| crystal | symmetry | case | theory | remark | result |
|---|---|---|---|---|---|
| Cs4FeO3 | P-1 | Ga substituting for Fe, 1 in 4 | HSE06 | - | lattice parameter along the a axis 7.073 Å; b lattice parameter 7.194 Å; unit-cell edge length c 10.17 Å; average distance from the dopant site to its 3 nearest neighbors 1.850 Å; volume change per atom 1.268 % |
| Nb2LaO6 | C2/m | (110)-oriented surface, thickness t = 11.0 Å | r²SCAN | - | density of states within about 0.2 eV of the Fermi energy 0.214 states/eV per atom |
| InScLuF7 | Immm | - | LDA | - | formation energy per atom -3.71 eV atom⁻¹ |
| CaK2Br4 | C2/m | - | HSE06 | - | calculated electronic band gap 5.38 eV |
| Hf2ZrNbS8 | Pm | sheet, 1 layer | HISS+SOC | - | calculated electronic band gap 0.00 eV |
| RhCo3 | Pm-3m | (311) surface, 4.3 Å film | PBEsol+SOC | - | surface energy γ 2.70 J/m2 |
| CaSiN2 (calcium silicon nitride) | I-42d | (110)-oriented surface, thickness t = 9.2 Å | PBEsol | - | EA 1.74 eV |
| Mn2TaSi | Fm-3m | (110)-oriented surface, thickness t = 6.2 Å | HISS | doubtful | E_vac − EF 4.61 eV |
| ZnLiRbO2 | I-4m2 | Na_Li, 1 of 5 replaced | r²SCAN | - | energy of substitution 1.64 eV |
| AuAgY3La | I4/mmm | - | MACE-MPA-0 (machine-learned potential) | - | formation energy per atom -0.39 eV atom⁻¹ |
| CdK2O2 | Pbcn | (010)-oriented surface, thickness t = 9.2 Å | HSE06 | - | EA 1.89 eV |
| SnPb3S4 | P21/m | (010)-oriented surface, thickness t = 4.1 Å | r²SCAN | - | VBM depth below vacuum 4.93 eV |